Calculated properties

Within DD-PBE0, F_O in amorphous In-Ga-Zn-O (In:Ga:Zn = 3:1:2) (at an O site originally bonded to In at 2.08 Å, In at 2.16 Å, In at 2.20 Å, In at 2.28 Å) (remark: a learned potential made the glass; not checked against measurements; one site in one model) is found to have a Fermi level, counted upwards from the conduction band minimum, at which the ion takes two electrons and parts into a neutral O vacancy and a distant ion (charge +1) of 0.13 eV. The removal of one surface atom as NH3(g) on initially bare GaN(10-10), after adsorbing 6.1 H per nm² (0.99 nm² cell) was studied in HSE06//r²SCAN+rVV10 (remark: not checked against measurements; an upper bound), where its lowest removal energy found among the sites, with any ligands supplied by the surface equals 3.58 eV. the gas-phase protolysis Pt(OH)F5 + H2O → Pt(OH)2F4 + HF was studied in CCSD(T)//ωB97X-D3(BJ) (remark: the same calculation in ωB97M-V missed its lab check on activation energies; strong spin-orbit coupling is left out; its basis overbinds saddles with such heavy atoms, so the barrier is probably too low), where its relative enthalpy of the triplet transition state for step 2 of 2 at 298 K (separated reactants = 0) equals 21.9 kJ mol⁻¹. Within PBEsol ΔSCF on r²SCAN+rVV10 geometries, a surface Al atom (bonded to 3 N and O, and to F of the adsorbate; 1.6 Å below the adsorbate-free surface's top heavy atom) beside intact adsorbed WF6 on AlN (10-10) face with all top aluminum sites singly occupied by OH and all top nitrogen sites singly occupied by hydrogen (coverage 1.08 per nm²) (remark: its lab check passed, but had no case like this; the surface is metastable, as it has a lower form; partly dissociated, with a bond stretched by over 18%; its calibration, in a metal, may not carry over; at best metastable, as a reacted form is lower; a bond of the surface opens) is found to have an Al 2p3/2 core-level binding energy (CLBE, from the surface's pre-adsorption vacuum level, aligned to one measured peak) of 78.96 eV. Within BEEF-vdW on rescaled rev-vdW-DF2 geometries, substitutional Pd on one Sc site 2.6 Å below the Sc-terminated ScSi(010) surface (axes c < a < b) (remark: the same calculation in rev-vdW-DF2 missed its lab check on pure metals) is found to have a substitution energy E_sub (Pd on the Sc site, elemental solid reference states) of 1.46 eV and a ΔE_seg (this site minus the equivalent site at 4.8 Å depth) of 0.05 eV. Within ωB97M-V//r²SCAN+rVV10, the ligand transfer F* + GaCl3 → Cl* + GaFCl2, which hands Cl to a top Sc atom (originally bonded to 5 F) on ScF3(100), fivefold site (1.62 nm² cell) (remark: not checked against measurements) is found to have a pre-reaction adsorption energy, negative for a bound state of -2.20 eV and a net reaction energy including product desorption, relative to the separated reactants of 0.35 eV. the gas-phase protolysis W(OH)2Cl4 + H2O → W(OH)3Cl3 + HCl was studied in CCSD(T)//ωB97X-D3(BJ) (remark: the same calculation in ωB97M-V missed its lab check on transition metals' reaction enthalpies), where its molar reaction enthalpy ΔrH at T = 298 K equals -10.9 kJ mol⁻¹. The etch step *WCl2 + *Cl → WCl3(g) (the W is an adatom, and takes Cl from the terrace) on W(110) with 0.9 Cl per nm² on its terrace (1.13 nm² cell) was studied in r²SCAN+rVV10 (remark: not checked against measurements; a higher saddle may lie on the way; the open-shell product is less sure), where its max_(i<j) (Ej − Ei) along the reaction path, including desorption equals 6.78 eV. polar orthorhombic (Pca21) Hf0.75Zr0.25O2 with Gd on 12.5% of the cation sites and compensating vacancies on 3.12% of the O sites (stress-free, one quasi-random Hf21Zr7Gd4O62 cell, uniform polarization reversal with the polar and spacer layers swapping roles) was studied in DFT-LDA (remark: not checked against measurements; includes an atom's hop to another site), where its polarization switching barrier equals 41.9 meV per formula unit, its energy of the switched state relative to the initial state, with the dopant sites unchanged equals 37.7 meV per formula unit and its Ps along c (ΔP/2) equals 43.7 μC/cm². Within GGA-PBEsol, the band of the umbrella of CH3 bonded to C (4 modes per cell) at the reacting site after the step SiH3(NiPr2) → SiH3* + NiPr2* on bare Mo(110) (1.1 nm² cell) (remark: such values missed their lab check in r2SCAN+rVV10; the product may have lower forms) is found to have an intensity-weighted ⟨ν̃_harm⟩ of 1327 cm⁻¹. Within r²SCAN, an O atom (bonded to 3 Ga; 3.85 Å from the defect) at an O vacancy holding one H (charge -1; as H on metal; the missing O was bonded to 3 Ga; nearest metals Ga at 1.7 Å, Ga at 1.7 Å, Ga at 2.0 Å, Ga at 3.3 Å and Ga at 3.3 Å) in Ga2O3 in the amorphous phase (remark: such values missed their lab check; a learned potential made the glass; metals trap two of the electrons) is found to have a ¹⁷O C_Q of 5.33 MHz and an asymmetry ηQ of the quadrupole coupling tensor of 0.45. Within LAK ΔSCF on r²SCAN geometries, an O atom (neighbours Ga at 1.82 Å (which has 4 O), Ga at 1.86 Å (5 O), In at 2.09 Å (5 O)) in non-crystalline In-Ga oxide of metal composition In:Ga = 1:1 (defect-free, quenched sample 6) (remark: not checked against measurements; a learned potential made the glass) is found to have an O 1s core-level binding energy shift relative to the O average in the defect-free film of 0.45 eV.